{"compound": "trigonal AgNb₂Se₄", "space_group": "P3m1, #156", "method": "r²SCAN+D4", "calculated band gap [eV]": 0.00}
{"compound": "monoclinic AgMgF₅", "space_group": "P2₁/m, #11", "method": "r²SCAN with independent particles and HSE06's gap", "electronic permittivity by independent particles": 2.73, "Abbe number": 13.4, "spread of the onset of absorption between polarisations [eV]": 0.16, "absorption coefficient at 589 nm [per μm]": 0.00}
{"compound": "trigonal Cs₁₄Zr₇AsF₃₉", "space_group": "P3, #143", "method": "PBE0", "energy of formation [eV/atom]": -3.45}
{"compound": "monoclinic KZn(SO₄)Cl", "space_group": "P2₁, #4", "method": "r²SCAN", "net moment [μB/atom]": 0.00}
{"compound": "cubic ScNiP", "space_group": "F4̄3m, #216", "method": "r²SCAN+rVV10", "density [g/cm³]": 5.00, "energy above competing phases [meV/atom]": 149, "cohesive energy [eV/atom]": 5.37}
{"compound": "orthorhombic ScOAt", "space_group": "Pmmn, #59", "method": "r²SCAN+D4", "volume [Å³/atom]": 24.3}
{"compound": "orthorhombic Ni₂SnP", "space_group": "Pnma, #62", "method": "r²SCAN", "volume [Å³/atom]": 14.5}
{"compound": "monoclinic MgNb₂S₄", "space_group": "Pm, #6", "method": "r²SCAN", "bulk modulus [GPa]": 91, "shear modulus [GPa]": 62, "Young's modulus [GPa]": 151}
{"compound": "tetragonal SrOs₂Si₂", "space_group": "I4/mmm, #139", "method": "GGA-PBEsol", "phonon-limited resistivity at 300 K along the best direction [μΩ cm]": 16.58, "ratio of the highest to the lowest resistivity by direction": 3.03, "phonon-limited resistivity at 77 K by Ziman's formula [μΩ cm]": 3.39, "rise of the phonon-limited resistivity with temperature at 300 K [% per K]": 0.37, "Drude lifetime of the electrons at 300 K [fs]": 16.0, "plasma energy in PBEsol [eV]": 3.79}
{"compound": "rhombohedral CoSCl₆", "space_group": "R3̄, #148", "method": "r²SCAN", "energy of formation [eV/atom]": -0.38}
{"compound": "cubic Cu₄CdIn", "space_group": "F4̄3m, #216", "method": "GGA-PBEsol", "logarithmic mean energy of the phonons that couple [meV]": 11.3, "London penetration depth without defects [nm]": 32, "coherence length without defects [nm]": 4063, "product of λ and the phonons' mean square energy [meV²]": 75}
{"compound": "AgHgSI", "space_group": "Pna21", "method": "r²SCAN+rVV10", "density-of-states mass of the electrons [mₑ]": 0.31, "electron mass in the lightest direction [mₑ]": 0.23, "electron mass in the heaviest direction [mₑ]": 0.37, "electrons' distance to the next band at their edge [eV]": 1.15, "density-of-states mass of the holes [mₑ]": 3.37, "hole mass in the lightest direction [mₑ]": 0.88}
{"compound": "Li2ZnTi3O8", "space_group": "R3m", "method": "r²SCAN", "density [g/cm³]": 4.02, "energy above competing phases [meV/atom]": 38, "cohesive energy [eV/atom]": 5.83, "measured": "Li2ZnTi3O8 (ordered spinel, P4332): density 3.97 g/cm³ (X-ray density)"}
{"compound": "hexagonal Tl₃TaO₄", "space_group": "P6₃, #173", "method": "r²SCAN+rVV10", "density [g/cm³]": 8.74, "energy above competing phases [meV/atom]": 83, "cohesive energy [eV/atom]": 5.10}
{"compound": "CaY2Te4", "space_group": "Fd-3m", "method": "r²SCAN+rVV10", "energy of formation [eV/atom]": -1.66}
{"compound": "orthorhombic AlOBr", "space_group": "Iba2, #45", "method": "r²SCAN+rVV10", "energy of formation [eV/atom]": -2.40}
{"compound": "orthorhombic K₂VO₂N", "space_group": "Cmce, #64", "system": "start: r²SCAN", "method": "G0W0@r²SCAN", "least direct gap by G0W0 from r2SCAN [eV]": 3.40, "excess of the least direct gap over the band gap by G0W0 from r2SCAN [eV]": 0.00}
{"compound": "orthorhombic TiSe₃", "space_group": "Pmmn, #59", "method": "r²SCAN", "net moment [μB/atom]": 0.00}
{"compound": "tetragonal Cs₂AgHgBr₆", "space_group": "I4/mmm, #139", "method": "isotropic Eliashberg theory in r²SCAN", "superconducting temperature by isotropic Eliashberg theory [K]": 0.7}
{"compound": "monoclinic InTeCl", "space_group": "Pm, #6", "method": "optB86b-vdW", "volume [Å³/atom]": 33.0}
{"compound": "tetragonal MoP₂", "space_group": "I4/mcm, #140", "method": "r²SCAN", "density [g/cm³]": 6.01, "energy above competing phases [meV/atom]": 273, "cohesive energy [eV/atom]": 4.42, "states at Fermi level [per eV per atom]": 0.70}
{"compound": "chalcopyrite BeCN₂", "method": "r²SCAN", "density [g/cm³]": 3.34, "energy above competing phases [meV/atom]": 130, "cohesive energy [eV/atom]": 5.71}
{"compound": "cubic NaWO₃", "space_group": "Im3̄, #204", "method": "phonons alone in r²SCAN, at 300 K", "mean free path of electrons at 300 K in r2SCAN [nm]": 18.3}
{"compound": "tetragonal NaCa₂Sn₂Bi", "space_group": "P4mm, #99", "system": "ISPIN = 1", "method": "r²SCAN", "energy of formation [eV/atom]": -0.57}
{"compound": "tetragonal K₃In₅Se₈", "space_group": "P422, #89", "method": "r²SCAN+rVV10", "net moment [μB/atom]": 0.00}
{"compound": "tetragonal KReO₄", "space_group": "I4₁/amd, #141", "method": "r²SCAN", "calculated least direct gap [eV]": 4.74}
{"compound": "hexagonal PdIn", "space_group": "P6/mmm, #191", "method": "r²SCAN+rVV10", "spin polarisation of the current, negative for the minority spin [%]": 0.0, "root-mean-square Fermi velocity [10⁵ m/s]": 7.81, "lowest plasma frequency of any direction [eV]": 3.49, "resistivity times mean free path [10⁻¹⁶ Ω m²]": 13.8, "resistivity times mean free path, along the best axis [10⁻¹⁶ Ω m²]": 6.8, "resistivity times mean free path, along the worst axis [10⁻¹⁶ Ω m²]": 28.0}
{"compound": "monoclinic CaSb₂O₄", "space_group": "C2/m, #12", "method": "r²SCAN+rVV10", "energy of formation [eV/atom]": -2.06}
{"compound": "L12 Ni₃Ge", "space_group": "Pm3̄m, #221", "method": "r²SCAN", "calculated band gap [eV]": 0.00}
{"compound": "SrTa2O6", "space_group": "Pbam", "method": "r²SCAN", "electronic permittivity": 4.37, "lowest optical vibration [cm⁻¹]": 53, "highest vibration at Γ, with the longitudinal shift [cm⁻¹]": 879, "largest principal refractive index": 2.21, "largest principal Born charge of Ta [e]": 8.25}
{"compound": "rhombohedral SbAsI₆", "space_group": "R3, #146", "system": "window: 150 450", "method": "r²SCAN+rVV10", "strongest Raman line between 150 and 450 cm⁻¹ [cm⁻¹]": 152, "scattering efficiency of the strongest Raman line between 150 and 450 cm⁻¹ [10⁻⁹ per cm and steradian]": 2363.2, "scattering efficiency of all the Raman lines between 150 and 450 cm⁻¹, longitudinal ones aside [10⁻⁹ per cm and steradian]": 2413.9, "share of the strongest Raman line between 150 and 450 cm⁻¹ in the area of all above 50 cm⁻¹, longitudinal ones aside [%]": 11, "highest vibration at the zone centre, without the longitudinal shift [cm⁻¹]": 183}
{"compound": "rhombohedral Sr₃Mg₂Au₂Te₂", "space_group": "R3̄m, #166", "method": "r²SCAN+rVV10, from the optical spectrum", "plasma energy of the free electrons [eV]": 2.57}